[LAK on r2SCAN geometries] InGaZnO4 quenched into the amorphous state at 3 K ps⁻¹, Zn atom (bonded to 4 O; to 5 O without the defect; 3.26 Å from the defect) at interstitial H (charge -1; as H on metal; nearest metals Zn at 1.7 Å, Ga at 1.8 Å, Ga at 3.0 Å, Zn at 3.3 Å and Ga at 3.3 Å) (remark: such values missed their lab check; a learned potential made the glass; usually not the lowest form at this charge; includes a lasting rearrangement of the glass): electric quadrupole interaction constant C_Q(⁶⁷Zn) = 21.7 MHz
[r2SCAN+rVV10] unsupported 7-cation-layer HfO2 (100) slab cleaved from the monoclinic P21/c phase, unpassivated (remark: not checked against measurements): E_surf (mean of both faces) = 2.4 J/m2, E_rel (reference: bulk monoclinic P21/c) = 589.1 meV per cation, magnitude of the vacuum potential step across the slab = 0.23 eV
[r2SCAN+rVV10] bare (10-10)-oriented wurtzite ZnO substrate, reaction SiMe3(NMe2) → SiMe3* + NMe2* (dissociative adsorption), in-plane supercell area 1.34 nm² (remark: this method missed its lab check on barriers): activation barrier from the adsorbed state = 0.68 eV, transition-state energy relative to the separated reactants = -1.00 eV
[transition-state theory on ωB97M(2)//PBE0-D3(BJ)] gas-phase reaction TaCl5 + H2S → TaCl4(SH) + HCl (remark: not checked against measurements; the barrier from the reactants' complex may be much higher): log10 of the rate per molecule in s⁻¹ at a co-reactant partial pressure of 100 Pa and 200 °C = -0.6, log10 of the rate per molecule in s⁻¹ at a co-reactant partial pressure of 100 Pa and 300 °C = 0.0, log10 of the rate per molecule in s⁻¹ at a co-reactant partial pressure of 100 Pa and 400 °C = 0.5
[optB88-vdW//rev-vdW-DF2] the reaction MoOCl2* → MoCl2* + O* on Si-terminated tetragonal MoSi2(112) (remark: the same calculation in rev-vdW-DF2 missed its lab check): E_TS − E_IS, with the adsorbed reactant as initial state = 0.28 eV
[PBEsol] 180° ferroelectric domain wall lying in the (31-40) plane of wurtzite InN, an IDB* broken by a kink at every 3.5 cells, which steps forward by shifting these kinks along, with both directions across the polar axis strained by -4% (remark: not checked against measurements; one structure has almost no gap): DW energy = 281.3 mJ/m², domain-wall sideways-motion barrier per unit area (entire wall advancing one step) = 154.3 mJ/m²
[r2SCAN-D4//rev-vdW-DF2] solid Sn(C6H11S)4 (C6H11S has SMILES [S-]C1CCCCC1), molecular crystal, space group P42/n, 2 formula units per primitive cell (remark: the same calculation in rev-vdW-DF2 missed its lab check on differences between like compounds; melting and decomposition are ignored; this method overstates metal-organics' vapor pressures, on average over tenfold; a very soft mode may overstate the entropy and pressure): decadic logarithm of the saturation pressure p_sat in Pa at 25 °C = -5.5, decadic logarithm of the saturation pressure p_sat in Pa at 175 °C = 3.6, decadic logarithm of the saturation pressure p_sat in Pa at 225 °C = 5.3, decadic logarithm of the saturation pressure p_sat in Pa at 275 °C = 6.8, sublimation temperature at 1 Torr vapor pressure = 415 K
[HSE06-D3(BJ)//r2SCAN+rVV10] clean Si(001)-2×1 with rebonded SB steps, reaction GeH4(g) → GeH3* + H* (dissociative adsorption) at two neighbouring rebonded atoms at a step's foot (bare Si and bare Si), 4.73 nm² cell (remark: r2SCAN+rVV10 missed its lab check on barriers; the steps were kept buckled, though a level form with spins is lower in some methods): transition-state energy relative to the separated reactants = -0.38 eV
[DD-PBE0 on HSE06 geometries] α-quartz silica, complex of an oxygen-site vacancy and a germanium dopant on a silicon site, charge -1, spin 1/2, about C1 symmetry, nucleus: Si with 3 O at 1.64 to 1.66 Å and 1 Ge at 2.62 Å, 2.62 Å from the atom with the most spin (remark: a lower, rearranged state exists): spin-up minus spin-down electron count in the atom's Voronoi cell = 0.339 electrons
[HSE06-D3(BJ)//r2SCAN+rVV10] Cu2O(100) surface bearing 5.6 bridging OH groups per nm², representing the native oxide of copper, WF6 adsorbed, in-plane cell area 1.43 nm² (remark: not checked against measurements): molecular ΔE_ads (negative for binding) = -0.69 eV
[transition-state theory on r2SCAN+rVV10 (no better than guessing on published processes)] natively oxidized Cu (modeled by Cu2O(100), 5.6 μ-OH/nm²) vs SiOCH (modeled by methylated a-SiO2, 2.8 Si-CH3/nm², 1.4 OH/nm²), initial uptake of bis(ethylcyclopentadienyl)ruthenium after the inhibitor butylphosphonic acid (100 Pa; a full layer wherever it stays), precursor pressure at the surface 10 Pa (remark: this method missed its lab check on sticking probabilities; first steps on ideal surfaces, not a film's selectivity; one patch of a glass that a learned potential made; the slab may have a lower form; this approach missed its lab check on selectivity; uptake on oxidised Cu is rough): decimal log of the ratio of uptake rates on oxidized Cu and on SiOCH at 150 °C = -79.7, decimal log of the ratio of uptake rates on oxidized Cu and on SiOCH at 250 °C = -64.4, decimal log of the ratio of uptake rates on oxidized Cu and on SiOCH at 350 °C = -53.9
[r2SCAN+rVV10] bare α-Al2O3 (0001) substrate, surface Al atom (bonded to 3 O, and to F of the adsorbate; 0.5 Å above the adsorbate-free surface's top heavy atom; one of 2 alike) beside reacted WF6 (split into F4W (on Al and O) and 2 × F (on Al)), 0.73 nm⁻² coverage (remark: other products may be lower): min. Al-O bond distance = 1.71 angstrom, longest Al–O bond length = 1.94 angstrom, bond length between surface Al and adsorbate F = 1.65 angstrom
[B2GP-PLYP-D3(BJ)//ωB97X-D3(BJ)] gas-phase dissociation InMe2(StBu) → InMe2 + StBu (remark: not checked against measurements): energy required to break the bond at T = 0 K = 3.23 eV
[rev-vdW-DF2] Cl2 on W(110) with one threefold-hollow O per two surface W atoms in a (2×1) arrangement, coverage 0.88 per nm², reacted: split into 2 × Cl (on W), 1 Cl-Cl bond opened: shortest bond from adsorbate Cl to surface W = 2.48 angstrom
[scalar-relativistic CCSD(T)] isolated neutral Mg–Mg diatomic system, lowest electronic state found, relative to the separated-atom limit (remark: not checked against measurements): E_int at R = 0.8 Å = 98.44 eV, E_int at R = 0.9 Å = 61.87 eV, E_int at R = 1 Å = 40.89 eV, E_int at R = 1.1 Å = 28.50 eV, E_int at R = 1.2 Å = 20.90 eV, E_int at R = 1.3 Å = 15.99 eV
[transition-state theory with Eckart tunneling on PW6B95-D3(BJ)//ωB97X-D3(BJ)] addition reaction CrO2Cl2 + CH3OH → CrO(CH3O)(OH)Cl2 in the gas phase (remark: not checked against measurements; may be far slower at low pressure): log10 k_HPL at 100 °C (k in cm³/molecule/s) = -32.0, log10 k_HPL at 200 °C (k in cm³/molecule/s) = -28.4, log10 k_HPL at 300 °C (k in cm³/molecule/s) = -25.9, log10 k_HPL at 400 °C (k in cm³/molecule/s) = -24.2
[ωB97M-V without VV10//ωB97X-D3(BJ)] gaseous MoOCl(NEt2), name: chloro(diethylamido)oxomolybdenum (remark: a ground state's spin is unsure): μ = 4.36 D
[r2SCAN+rVV10] planar-constrained hexagonal h-GaN with 16.7% of the cations replaced by B, epitaxially strained to the (0001) plane of the wurtzite phase at -3% biaxial strain, single Ga40B8N48 SQS (remark: not checked against measurements): film energy relative to the wurtzite-type film = 462.8 meV per formula unit
[r2SCAN with HSE06 band edges] zinc-blende BP (space group F-43m), Mg on B's site, with the pure elements as reservoirs (remark: not converged with the cell's size; not checked against measurements): formation energy for E_F in the middle of the band gap = 4.29 eV, ground-state defect charge for E_F − E_V = E_g/2 = -1 e
[harmonic transition-state theory on r2SCAN+rVV10//rev-vdW-DF2] formation of AlI* and acac* from Al(acac)I* on the Al/Co-terminated (110) face of CoAl, acac: acetylacetonate (remark: the same calculation in rev-vdW-DF2 missed its lab check on barriers; the saddle has no imaginary mode on a rigid slab; DFT didn't follow the whole path; the slab's lower magnetic state isn't used): base-10 logarithm of the per-site reverse rate constant in s⁻¹ at 300 °C and unit coverages = 9.0
[RPBE//rev-vdW-DF2] the reaction CHC* + O* → C2* + OH* on Mo(321) (remark: not checked against measurements): reaction energy with each species adsorbed separately = 0.42 eV
[rev-vdW-DF2] AlMeCl2 adsorbed on bare TiN(100), coverage 0.86 per nm², intact: shortest bond from adsorbate Al to surface N = 1.91 angstrom
[r2SCAN+rVV10] wurtzite AlN with Be on 4.17% of the cation sites and O on 4.17% of the anion sites, stress-free, one quasi-random Al46Be2N46O2 cell (remark: not checked against measurements): a = 3.097 angstrom, c-axis lattice parameter = 4.950 angstrom
[RPBE] Ir(111)-supported Mo2 cluster, lowest-lying isomer found, unreacted with the support (remark: the same calculation in r2SCAN+rVV10 missed its lab check): cluster binding energy per atom vs. separated adatoms on the surface (positive = bound) = -0.07 eV, energy cost of splitting off one atom as an isolated adatom = -0.13 eV, energy per metal atom referenced to the bulk phase of the metal = 1.13 eV, cluster binding energy per atom with respect to atoms in vacuum (> 0 if bound) = 4.52 eV
[r2SCAN (VASP)] Al3Sc (space group Pm-3m), Mg on Al's site at the coherent twin boundary on (111), a mirror twin: relaxation volume Ω_rel in the bulk-like region distant from the fault = 6.4 Å3
[r2SCAN with semicore states] In-Ga-Zn oxide (amorphous, 10:1:1 metal atomic ratio), O atom (bonded to 3 In at 2.07 to 2.26 Å), non-defective cell, melt-quench realization 1 (remark: such values missed their lab check; a learned potential made the glass): NQCC C_Q for ¹⁷O = 2.38 MHz
[rev-vdW-DF2] Ta((CH3)3CNH)N adsorbed on N-terminated ε-TaN(10-11) (remark: this method missed its lab check): formation energy relative to Ta(s), CH4(g), NH3(g) and H2(g) = 0.11 eV
[r2SCAN] In-Ga-Zn oxide (amorphous, 3:1:1 metal atomic ratio), O atom (bonded to 4 In; 2.73 Å from the defect) at an O vacancy holding two H (charge 0; as two H on metals; the missing O was bonded to 1 In and 3 Zn; nearest metals Zn at 1.9 Å, Zn at 2.1 Å, In at 2.1 Å, Zn at 2.8 Å and Zn at 3.3 Å) (remark: such values missed their lab check; a learned potential made the glass; the sign means little, as η is near 1): NQCC C_Q for ¹⁷O = -2.99 MHz, asymmetry parameter of the nuclear quadrupole interaction = 0.91
[PBEsol (partly with r2SCAN force constants) + T-matrix and Boltzmann transport] c-boron arsenide, interstitial iron, neutral charge state, spin magnetic moment 2 μ_B (remark: the same calculation in r2SCAN missed its lab check; leaves out scattering by the defect's spin or reorientation; from a small supercell, whose images affect the defect strongly): defect density required to reduce the lattice thermal conductivity by 10% at 300 K = 4.5e+17 cm^-3, defect density required to reduce the lattice thermal conductivity by 50% at 300 K = 5e+18 cm^-3
[RPBE on rescaled r2SCAN geometries] Al (space group Fm-3m), Mo-N pair (Mo on Al's site and interstitial N), 108-site supercell (remark: not checked against measurements; takes r2SCAN's k-mesh correction, which is too large for this functional; the interaction reaches far, so further shells and periodic images may matter; may not be converged with the k-mesh; only an order of magnitude, with no vibrational entropy): log₁₀ K_pair at 100 °C (dilute-limit equilibrium ratio of pair concentration to the product of isolated-solute concentrations, all per host atom) = 3.1, log₁₀ K_pair at 400 °C (dilute-limit equilibrium ratio of pair concentration to the product of isolated-solute concentrations, all per host atom) = 2.2
[r2SCAN+rVV10] parallel bilayer of ZrS2 on H-MoTe2 in AbA BcA stacking, stacking sequence read from the bottom up, capital letters denote anions, lattice-matched by strain (remark: not checked against measurements; rough, as the gap is nearly or fully closed): valence-band maximum (VBM) at K vs. vacuum above the slab = -5.430 eV, layer-resolved VBM weight (layer 1, numbered bottom to top) = 100 %, layer-resolved VBM weight (layer 2, numbered bottom to top) = 0.00 %, M-valley conduction band edge E_c relative to the vacuum level on the upper side = -5.408 eV, layer-resolved CBM weight (layer 1, numbered bottom to top) = 2 %, layer-resolved CBM weight (layer 2, numbered bottom to top) = 98 %
[r2SCAN+rVV10] Sc-substituted wurtzite GaN (41.7% cation-site substitution), (0001) layer biaxially strained by 0%, one Ga28Sc20N48 quasirandom cell, no configurational averaging: calculated density = 4.890 g/cc, effective frequency of polar phonons polarised perpendicular to c = 537 1/cm, effective polar-mode frequency along the c-axis = 457 1/cm